Calculated properties

| formula | symmetry | system | theory | remark | result |
|---|---|---|---|---|---|
| P2S7 | P-1 | Sb substituting for S (site 3 of 7), 1 in 28 | rVV10 | - | net spin magnetisation per cell 1 μ_B; largest local magnetic moment (spin contribution) 0.276 μ_B |
| VZn3Ga3 | R-3m | - | DFT-r2SCAN | - | cell parameter a 5.279 angstrom; lattice constant c 13.52 angstrom |
| YAuGa<sub>6</sub> | P4/mmm | - | r2SCAN+SOC | - | N(E) within ~0.4 eV of E<sub>F</sub> 0.241 states/eV per atom |
| aluminum tetraoxycarbide (Al<sub>4</sub>CO<sub>4</sub>) | Cmc2<sub>1</sub> | Pd replacing Al (site 2 of 3), 1 in 24 | WC | - | calculated occupied-unoccupied gap 0.392 eV |
| YRh<sub>2</sub>Bi<sub>2</sub>(010) | Pmmn | 7.1 Å film | PET-MAD-S 1.6 (machine-learned potential) | - | γ<sub>surf</sub> 0.8 J/m^2 |
| tetragonal Sc2Rh5CuB2 | P4/mbm, #127 | C_B center, substituted fraction x = 1/8 | optB88-vdW | - | N(E) within ~0.4 eV of E<sub>F</sub> 0.485 states/eV per atom |
| Sb<sub>4</sub>SiSe<sub>4</sub>S<sub>4</sub> | Imm2 | - | DFT-r2SCAN | - | strong optical absorption onset E<sub>onset</sub> at 10 μm⁻¹ 1.840 eV; R(589 nm) 37.74 %; real refractive index (589 nm) 4.102; extinction coefficient at 589 nm 0.571; real refractive index (193 nm) 1.259; extinction coefficient at 193 nm 1.772 |
| Sr3Ca3Sn10 | C2 | - | SevenNet-0 (machine-learned potential) | - | heat of formation -0.6 eV/atom |
| TiMnO<sub>4</sub> | I-4m2 | Fe replacing Mn, 1 in 5 | DFT-PBEsol | doubtful: two programs disagree under PBEsol | substitution energy 1.8 eV |
| ZrTi4Co | P4/mmm | (110) surface, 6.3 Å film | DFT-PBEsol | - | mean nearest-neighbour (NN) spacing 2.611 angstrom; distance between the top and bottom atomic planes of the slab 4.104 angstrom; shortest interatomic distance 2.394 angstrom |
| RuCoGaGe(110) | F-43m | 6.2 Å film | r2SCAN+rVV10 | - | calculated electronic band gap 0.0 eV |
| CoPd<sub>3</sub> | P4/mmm | Pt replacing Pd (next to 12 Pd), 1 in 24 | DFT-PBEsol | - | N(E) within ~0.4 eV of E<sub>F</sub> 1.165 states/eV per atom; spin polarization ratio near the Fermi energy -40.50 %; net spin magnetisation per cell 23.09 μ_B; largest local magnetic moment (spin contribution) 2.070 μ_B |